DFT results

NaK₅O₂Se (P4/mmm)
functional: HSE06
theoretical minimum direct band gap: 1.99 eV
theoretical band gap including spin-orbit coupling: 1.97 eV